Relaxed structures from a DFT study of the etch step (*O)2SiF2 + FNO(g) → (*O)SiF3 + *ONO (FNO breaking the Si-O back bond; once the site has reacted with 1 HF) on amorphous SiO2 with 4.1 F per nm²

They can include metastable forms, forms that only their symmetry keeps from distorting, and reference structures, such as a clean host or a free molecule. Many lattices were held, and may come from another functional. Learned potentials proposed many of the starting structures, and made any amorphous part.

A slab (8 F, 7 H, 1 N, 55 O and 29 Si atoms), relaxed in r2SCAN+rVV10 with the first 34 atoms held:
100
Lattice="12.0481 0 0 -0.1842 12.0409 0 0 0 25" pbc="T T F"
H 6.495 8.504 6
H 1.397 2.37 6.221
H 5.891 4.253 6.189
H 11.44 11.547 6.235
O 0.269 11.591 6.618
O 0.771 2.226 6.933
O 8.161 3.645 7.092
H 10.633 4.226 7.212
Si 6.606 3.958 7.436
Si 6.571 8.685 7.449
Si 0.771 0.764 7.654
O 7.192 10.182 7.744
H 2.94 4.14 7.884
Si 9.444 3.98 8.027
O 5.941 2.668 8.148
O 7.549 7.546 8.092
O 5.076 8.57 8.086
O 2.237 0.405 8.21
O 6.488 5.182 8.481
O 9.145 0.083 8.704
O 11.695 0.874 8.784
O 9.067 5.368 8.81
O 3.884 10.753 8.875
O 9.703 2.679 8.951
Si 7.654 6.183 8.968
Si 7.948 10.878 9.001
Si 3.326 0.06 9.347
Si 10.2 1.178 9.301
Si 4.285 9.267 9.312
O 8.806 9.659 9.647
O 2.968 8.441 9.835
O 6.863 11.426 10.101
O 5.329 9.28 10.562
O 2.308 11.819 10.685
Si 2.946 4.27 9.352
O 2.977 5.867 9.5
Si 5.34 2.514 9.637
O 4.485 1.144 9.655
O 4.313 3.697 10.007
O 1.708 3.582 10.175
O 7.341 6.481 10.523
O 6.601 2.666 10.638
Si 2.868 7.024 10.594
O 10.256 1.032 10.903
Si 9.26 9.527 11.202
O 1.455 6.792 11.355
O 10.814 9.879 11.379
O 4.165 7.05 11.576
Si 1.257 3.25 11.712
Si 7.152 11.558 11.71
O 11.696 3.085 11.766
O 9 8.047 11.778
Si 7.544 2.567 11.949
O 9.054 3.152 11.869
Si 4.994 8.412 11.928
Si 10.374 2.192 12.038
Si 7.689 7.121 11.958
Si 2.034 0.271 12.144
O 8.372 10.568 12.062
O 7.754 0.992 12.176
O 1.977 1.891 12.232
O 0.344 11.777 12.294
O 6.432 7.983 12.531
O 1.674 4.515 12.662
Si 11.641 10.403 12.659
Si 1.223 6.07 12.791
O 5.95 11.212 12.751
O 4.034 9.254 12.912
O 8.04 5.965 13.021
O 0.619 9.218 13.047
F 4.518 2.106 13.067
F 4.581 4.645 13.113
O 6.798 3.317 13.176
O 11.734 6.124 13.346
O 2.76 11.595 13.274
O 10.418 1.474 13.475
Si 5.275 3.351 13.663
O 2.021 7.042 13.84
O 10.665 10.838 13.881
Si 3.421 10.297 13.99
Si 1.284 8.433 14.308
Si 5.994 11.419 14.375
Si 10.679 0.283 14.535
Si 8.562 5.677 14.503
F 9.153 4.222 14.603
O 6.442 0.917 14.799
Si 11.325 6.569 14.866
O 9.721 6.713 14.948
O 2.362 9.469 14.917
O 4.61 10.826 14.946
F 7.173 10.527 14.972
F 5.128 3.396 15.218
F 12.031 0.655 15.265
O 0.052 7.946 15.262
F 7.359 5.771 15.506
O 9.492 0.213 15.621
H 8.78 11.447 15.612
F 11.777 5.441 15.868
N 7.064 1.162 16.316
O 7.308 2.254 16.446

A slab (8 F, 7 H, 1 N, 55 O and 29 Si atoms), relaxed in r2SCAN+rVV10 with the first 34 atoms held:
100
Lattice="12.0481 0 0 -0.1842 12.0409 0 0 0 25" pbc="T T F"
H 6.495 8.504 6
H 1.397 2.37 6.221
H 5.891 4.253 6.189
H 11.44 11.547 6.235
O 0.269 11.591 6.618
O 0.771 2.226 6.933
O 8.161 3.645 7.092
H 10.633 4.226 7.212
Si 6.606 3.958 7.436
Si 6.571 8.685 7.449
Si 0.771 0.764 7.654
O 7.192 10.182 7.744
H 2.94 4.14 7.884
Si 9.444 3.98 8.027
O 5.941 2.668 8.148
O 7.549 7.546 8.092
O 5.076 8.57 8.086
O 2.237 0.405 8.21
O 6.488 5.182 8.481
O 9.145 0.083 8.704
O 11.695 0.874 8.784
O 9.067 5.368 8.81
O 3.884 10.753 8.875
O 9.703 2.679 8.951
Si 7.654 6.183 8.968
Si 7.948 10.878 9.001
Si 3.326 0.06 9.347
Si 10.2 1.178 9.301
Si 4.285 9.267 9.312
O 8.806 9.659 9.647
O 2.968 8.441 9.835
O 6.863 11.426 10.101
O 5.329 9.28 10.562
O 2.308 11.819 10.685
Si 2.934 4.267 9.349
O 2.958 5.866 9.494
Si 5.338 2.521 9.638
O 4.48 1.15 9.661
O 4.309 3.707 9.993
O 1.706 3.572 10.183
O 7.348 6.492 10.523
O 6.596 2.67 10.636
Si 2.864 7.022 10.589
O 10.258 1.031 10.904
Si 9.279 9.543 11.199
O 1.456 6.795 11.36
O 10.832 9.903 11.374
O 4.173 7.03 11.566
Si 1.283 3.239 11.73
Si 7.162 11.56 11.707
O 11.724 3.044 11.81
O 9.009 8.066 11.78
O 9.045 3.133 11.87
Si 4.996 8.403 11.92
Si 7.513 2.579 11.969
Si 7.703 7.133 11.958
Si 10.367 2.181 12.052
O 8.401 10.596 12.054
Si 2.062 0.275 12.153
O 7.712 0.997 12.193
O 2.063 1.901 12.246
O 0.37 11.795 12.329
O 6.433 7.981 12.528
O 1.713 4.521 12.659
Si 11.65 10.419 12.668
O 5.973 11.156 12.747
Si 1.233 6.07 12.796
N 5.29 3.917 12.906
O 4.022 9.232 12.901
O 8.041 5.975 13.015
O 0.627 9.225 13.041
O 6.768 3.349 13.203
O 2.812 11.603 13.27
O 11.749 6.11 13.354
O 10.389 1.454 13.483
O 5.019 4.695 13.687
O 2.031 7.049 13.839
O 10.668 10.834 13.888
Si 3.429 10.28 13.985
Si 1.284 8.436 14.304
Si 6.035 11.298 14.368
F 9.288 4.232 14.484
Si 8.601 5.644 14.478
Si 10.648 0.274 14.553
O 6.499 0.762 14.839
Si 11.329 6.567 14.871
O 9.728 6.718 14.933
O 2.358 9.476 14.913
F 7.199 10.383 14.93
O 4.634 10.767 14.946
F 11.998 0.649 15.284
O 0.054 7.949 15.256
F 7.427 5.674 15.512
O 9.438 0.204 15.609
F 5.089 2.733 15.736
H 8.833 11.386 15.721
F 11.785 5.452 15.884
Si 6.351 1.841 16.012
F 7.607 2.755 16.12
F 6.14 1.108 17.381

A slab (8 F, 7 H, 1 N, 55 O and 29 Si atoms), relaxed in r2SCAN+rVV10 with the first 34 atoms held:
100
Lattice="12.0481 0 0 -0.1842 12.0409 0 0 0 25" pbc="T T F"
H 6.495 8.504 6
H 1.397 2.37 6.221
H 5.891 4.253 6.189
H 11.44 11.547 6.235
O 0.269 11.591 6.618
O 0.771 2.226 6.933
O 8.161 3.645 7.092
H 10.633 4.226 7.212
Si 6.606 3.958 7.436
Si 6.571 8.685 7.449
Si 0.771 0.764 7.654
O 7.192 10.182 7.744
H 2.94 4.14 7.884
Si 9.444 3.98 8.027
O 5.941 2.668 8.148
O 7.549 7.546 8.092
O 5.076 8.57 8.086
O 2.237 0.405 8.21
O 6.488 5.182 8.481
O 9.145 0.083 8.704
O 11.695 0.874 8.784
O 9.067 5.368 8.81
O 3.884 10.753 8.875
O 9.703 2.679 8.951
Si 7.654 6.183 8.968
Si 7.948 10.878 9.001
Si 3.326 0.06 9.347
Si 10.2 1.178 9.301
Si 4.285 9.267 9.312
O 8.806 9.659 9.647
O 2.968 8.441 9.835
O 6.863 11.426 10.101
O 5.329 9.28 10.562
O 2.308 11.819 10.685
Si 2.943 4.269 9.346
O 2.959 5.867 9.49
Si 5.339 2.52 9.638
O 4.477 1.152 9.66
O 4.319 3.713 9.994
O 1.719 3.566 10.176
O 7.343 6.483 10.524
O 6.596 2.661 10.639
Si 2.861 7.022 10.586
O 10.26 1.036 10.904
Si 9.263 9.535 11.204
O 1.449 6.797 11.351
O 10.811 9.903 11.399
O 4.167 7.027 11.565
Si 1.286 3.241 11.72
Si 7.153 11.559 11.71
O 11.724 3.069 11.776
O 9 8.054 11.778
O 9.044 3.143 11.861
Si 4.99 8.401 11.919
Si 10.374 2.202 12.034
Si 7.519 2.573 11.966
Si 7.693 7.124 11.96
O 8.377 10.579 12.059
Si 2.051 0.269 12.152
O 7.728 0.993 12.195
O 2.047 1.897 12.246
O 0.359 11.786 12.312
O 6.424 7.973 12.528
O 1.713 4.522 12.65
Si 11.626 10.428 12.689
O 5.954 11.177 12.743
Si 1.226 6.069 12.786
N 5.274 3.834 12.93
O 4.014 9.231 12.897
O 8.03 5.966 13.022
O 0.59 9.227 13.071
O 6.779 3.339 13.207
O 11.741 6.103 13.343
O 2.794 11.596 13.274
O 10.418 1.502 13.477
O 4.987 4.629 13.688
O 2.021 7.048 13.83
O 10.658 10.883 13.911
Si 3.419 10.274 13.986
Si 1.269 8.427 14.314
Si 6.048 11.24 14.371
Si 10.758 0.339 14.548
F 9.238 4.2 14.512
Si 8.58 5.629 14.486
O 6.536 0.693 14.892
Si 11.325 6.541 14.867
O 9.724 6.682 14.941
O 2.351 9.465 14.915
F 7.183 10.28 14.87
O 4.624 10.759 14.944
F 0.151 0.677 15.119
O 0.052 7.915 15.271
F 7.406 5.658 15.521
O 9.659 0.31 15.719
F 5.32 2.803 15.809
F 11.784 5.404 15.856
H 9.365 1.162 16.059
Si 6.421 1.729 16.096
F 7.801 2.457 16.297
F 6.068 1.008 17.439

A slab (8 F, 7 H, 1 N, 55 O and 29 Si atoms), relaxed in r2SCAN+rVV10 with the first 34 atoms held:
100
Lattice="12.0481 0 0 -0.1842 12.0409 0 0 0 25" pbc="T T F"
H 6.495 8.504 6
H 1.397 2.37 6.221
H 5.891 4.253 6.189
H 11.44 11.547 6.236
O 0.269 11.59 6.618
O 0.771 2.226 6.933
O 8.161 3.645 7.092
H 10.634 4.226 7.212
Si 6.606 3.958 7.436
Si 6.571 8.685 7.449
Si 0.771 0.764 7.654
O 7.192 10.182 7.744
H 2.94 4.14 7.884
Si 9.444 3.98 8.027
O 5.941 2.668 8.148
O 7.549 7.546 8.092
O 5.076 8.57 8.086
O 2.237 0.405 8.21
O 6.488 5.182 8.481
O 9.145 0.083 8.704
O 11.695 0.874 8.784
O 9.067 5.368 8.81
O 3.884 10.753 8.875
O 9.703 2.679 8.951
Si 7.654 6.183 8.968
Si 7.948 10.878 9
Si 3.326 0.06 9.346
Si 10.2 1.178 9.301
Si 4.285 9.267 9.312
O 8.806 9.659 9.647
O 2.968 8.441 9.835
O 6.863 11.426 10.101
O 5.329 9.28 10.562
O 2.308 11.819 10.685
Si 2.942 4.27 9.353
O 2.977 5.867 9.499
Si 5.339 2.515 9.638
O 4.486 1.143 9.656
O 4.309 3.695 10.009
O 1.703 3.585 10.176
O 7.343 6.483 10.523
O 6.599 2.671 10.639
Si 2.87 7.024 10.594
O 10.253 1.031 10.903
Si 9.265 9.53 11.2
O 1.456 6.793 11.355
O 10.821 9.879 11.374
O 4.167 7.048 11.576
Si 1.255 3.249 11.714
Si 7.154 11.556 11.71
O 11.694 3.077 11.775
O 9.001 8.051 11.778
O 9.051 3.149 11.878
Si 4.995 8.412 11.928
Si 10.369 2.186 12.043
Si 7.539 2.568 11.953
Si 7.691 7.124 11.957
Si 2.037 0.273 12.144
O 8.383 10.577 12.06
O 7.744 0.993 12.176
O 1.984 1.893 12.231
O 0.345 11.78 12.294
O 6.433 7.984 12.531
O 1.669 4.516 12.663
Si 11.647 10.402 12.654
Si 1.222 6.072 12.79
O 5.959 11.198 12.754
O 4.034 9.253 12.912
O 8.044 5.968 13.019
O 0.629 9.219 13.04
F 4.513 2.089 13.138
O 6.789 3.315 13.179
F 4.565 4.629 13.175
O 11.731 6.132 13.343
O 2.762 11.595 13.273
O 10.408 1.462 13.478
Si 5.28 3.339 13.707
O 2.022 7.041 13.841
O 10.673 10.828 13.88
Si 3.424 10.298 13.989
Si 1.288 8.435 14.305
Si 6.008 11.393 14.378
Si 10.677 0.27 14.536
Si 8.554 5.697 14.51
F 9.126 4.237 14.63
O 6.484 0.884 14.813
Si 11.324 6.579 14.863
O 9.721 6.727 14.946
O 2.364 9.471 14.917
O 4.612 10.824 14.947
F 7.171 10.475 14.968
F 12.025 0.653 15.268
F 5.179 3.382 15.266
O 0.053 7.954 15.259
F 7.348 5.823 15.505
O 9.492 0.185 15.623
H 8.792 11.411 15.612
F 11.774 5.448 15.863
N 7.05 1.101 16.353
O 7.317 2.185 16.501
